Computed values

Q: What does transition-state theory on PBEsol with r2SCAN+rVV10's prefactor give for a single Ru adatom on 0.25 ML S/Ru(0001) (remark: not checked against measurements; functionals disagree on its spin; the added element's arrangement is assumed)?
A: The Γ_hop per path in the easiest direction at 25 °C is 2.3 s⁻¹, the Γ_hop per path in the easiest direction at 100 °C is 630 s⁻¹, the Γ_hop per path in the easiest direction at 250 °C is 370000 s⁻¹ and the Γ_hop per path in the easiest direction at 400 °C is 1.3e+07 s⁻¹.

Task: estimate the transition-state theory on RPBE with PBEsol's prefactor result for a single Ru adatom on Cu(100) with Co in a quarter of its top layer (remark: not checked against measurements; the added element's arrangement is assumed).
Answer: Γ_hop per path in the easiest direction at 25 °C 6.9e-11 s⁻¹, Γ_hop per path in the easiest direction at 100 °C 2.6e-06 s⁻¹, Γ_hop per path in the easiest direction at 250 °C 0.44 s⁻¹ and Γ_hop per path in the easiest direction at 400 °C 350 s⁻¹

Q: What does transition-state theory on r2SCAN+rVV10 with RPBE's prefactor give for an isolated Co adatom on a monolayer of Cu grown pseudomorphically on Co(0001) (remark: not checked against measurements; the added element's arrangement is assumed; only a scale, as the barrier is under 3 kT)?
A: The Γ_hop per path in the easiest direction at 25 °C is 9.5e+11 s⁻¹, the Γ_hop per path in the easiest direction at 100 °C is 1.1e+12 s⁻¹, the Γ_hop per path in the easiest direction at 250 °C is 1.3e+12 s⁻¹ and the Γ_hop per path in the easiest direction at 400 °C is 1.4e+12 s⁻¹.

Q: What does transition-state theory on RPBE with r2SCAN+rVV10's prefactor give for a single Cu adatom on Mo(110) with Pt in a quarter of its top layer (remark: not checked against measurements; the added element's arrangement is assumed)?
A: The Γ_hop per path in the easiest direction at 25 °C is 1.8e+06 s⁻¹, the Γ_hop per path in the easiest direction at 100 °C is 3.2e+07 s⁻¹, the Γ_hop per path in the easiest direction at 250 °C is 8.2e+08 s⁻¹ and the Γ_hop per path in the easiest direction at 400 °C is 5e+09 s⁻¹.

Task: estimate the transition-state theory on RPBE with r2SCAN+rVV10's prefactor result for a single adatom of Ru on the W(110) substrate capped with one pseudomorphic Pd layer (remark: not checked against measurements; the added element's arrangement is assumed).
Answer: Γ_hop per path in the easiest direction at 25 °C 1.7e+06 s⁻¹, Γ_hop per path in the easiest direction at 100 °C 2.9e+07 s⁻¹, Γ_hop per path in the easiest direction at 250 °C 7.3e+08 s⁻¹ and Γ_hop per path in the easiest direction at 400 °C 4.4e+09 s⁻¹